DFT results

According to DD-RSH-CAM, 3R-WS2 (R3m) has a computed minimum direct band gap of 2.492 eV. Experimentally, it has a smallest direct gap of 2.06 eV (3R, 77 K, A exciton transition energy, exciton binding not added).